Crystal; Space group; Case; Functional; Average outward relaxation of the first-neighbor shell around the defect [angstrom]; Maximum displacement of a host atom from its unrelaxed position [angstrom]
β-diniobium nitride; -; neutral Nb vacancy, simulation box of 27 atoms; DFT-PBE; 0.046; 0.127
In2AsSb; R-3m; neutral As vacancy, 28-atom cell; DFT-PBE; 0.345; 0.373
InAlO3; P1; neutral In-on-Al antisite (6-fold site), 30-atom cell; DFT-r2SCAN; 0.198; 0.315
Zn5SSe4; Cm; neutral Se vacancy (site 1 of 4), simulation box of 30 atoms; DFT-PBE; -0.167; 0.723
Al2GaIn3N6; P3m1; neutral N vacancy (site 2 of 6), simulation box of 36 atoms; DFT-PBEsol; 0.024; 0.049
NaSi2N3; Cm; neutral N vacancy (5-fold site), 36-atom cell; DFT-r2SCAN; 0.037; 0.127
half-Heusler SnMnAu; -; neutral Au vacancy, simulation box of 24 atoms; DFT-r2SCAN; -0.153; 0.169
AuAg3Mg4; Im-3m; neutral Mg antisite on the Au site, simulation box of 64 atoms; DFT-r2SCAN; 0.111; 0.111
Sn3GeSi2; P3m1; neutral Ge antisite on the Si site (next to 4 Sn), simulation box of 24 atoms; DFT-PBE; 0.036; 0.043
spinel Rh2MgO4; -; neutral O vacancy, simulation box of 28 atoms; DFT-r2SCAN; -0.083; 0.103
SnZrS4; Imma; neutral Sn antisite on the S site (next to 2 Sn and 1 Zr), simulation box of 24 atoms; DFT-r2SCAN; 0.087; 0.587
Cd2Rh; P4/mmm; neutral Rh antisite on the Cd site, 24-atom supercell at -0.8% (001) epitaxial strain; DFT-PBEsol; -0.128; 0.329
Zn2CdMgO4; P1; neutral Zn vacancy (site 1 of 2), simulation box of 32 atoms; DFT-PBEsol; 0.175; 0.283
PbGe3O8; Immm; neutral Ge vacancy (site 2 of 2), 24-atom cell; DFT-PBEsol; 0.096; 0.466
HZO (HfZrO4); I4_1/a; neutral Hf vacancy, simulation box of 24 atoms; DFT-PBEsol; 0.137; 0.184
TiZrHfN3; P3m1; neutral Ti vacancy, simulation box of 24 atoms; DFT-r2SCAN; 0.100; 0.105
Al6Ag; C2/m; neutral Al vacancy (next to 1 Ag and 11 Al), simulation box of 28 atoms; DFT-PBEsol; -0.050; 0.094
Mg8S7Se; P3m1; neutral S vacancy (site 6 of 7), simulation box of 48 atoms; DFT-PBEsol; -0.222; 0.307
ZrTi3O8; P2; neutral O vacancy (site 1 of 4), 24-atom cell; DFT-r2SCAN; 0.019; 0.090
Sc2GaLaO6; R3; neutral Sc vacancy (site 2 of 2), simulation box of 40 atoms; DFT-PBE; 0.278; 0.394
WTiO4; Pnc2; neutral W vacancy, 24-atom cell; DFT-PBEsol; 0.175; 0.298
GeSiO4; P-421m; neutral Ge-on-Si antisite, 24-atom cell; DFT-PBEsol; 0.066; 0.083
IrRhO4; Cmmm; neutral O vacancy (next to 2 Ir and 1 Rh), simulation box of 24 atoms; DFT-PBEsol; -0.113; 0.176
Ge7SeTe6; R3; neutral Ge antisite on the Te site (site 2 of 2), simulation box of 28 atoms; DFT-r2SCAN; -0.215; 0.315